Within GGA-PBEsol, the (10-11) facet of rhombohedral Pd2AuSn4 (space group R-3m) (3.7 Å film) is found to have a work function Φ of 4.3 eV.
The (110) surface of SrHfPd2 (space group P4/mmm) (9.6 Å film) was studied in TM, where its work function Φ equals 2.9 eV.
The (10-10) facet of hexagonal MnFeAs (space group P-62m) (16.1 Å film) was studied in r²SCAN, where its work function Φ equals 4.2 eV.
Within rVV10, a free-standing 2D crystal of monoclinic Zr3TaSe7Te (space group Cm) (2 layers) is found to have a work function Φ of 5.1 eV.
Within BEEF-vdW, the (11-20) surface of TiTaCN (space group R3m) (7.7 Å film) is found to have a work function Φ of 3.9 eV.
The (010) facet of monoclinic MnFeS3 (space group P2_1/m) (9.7 Å film) was studied in GGA-PBEsol (remark: doubtful), where its work function Φ equals 5.4 eV.
Within LDA, the (010) facet of orthorhombic MgZr3Pt2PdAl2 (space group Amm2) (12.4 Å film) is found to have a work function Φ of 3.7 eV.
The (100) facet of tetragonal La2YNi2B2N3 (space group I4/mmm) (7.3 Å film) was studied in LDA, where its work function Φ equals 3.0 eV.
Within BLYP, a (0001) film of Mg6Ir2Rh (about 8 Å thick (on the ordered crystal's own axes)) is found to have a work function Φ of 2.9 eV.
A free-standing 2D crystal of monoclinic HfNb2Se6 (space group C2/m) (1 layer) was studied in rVV10, where its work function Φ equals 5.3 eV.
Within EV93, the (11-20) facet of hexagonal HfZr2TiN4 (space group P-6m2) (6.2 Å film) is found to have a work function Φ of 3.3 eV.
Within GGA-PBEsol, the (11-20) facet of hexagonal RuCo3 (space group P-6m2) (3.8 Å film) is found to have a work function Φ of 4.5 eV.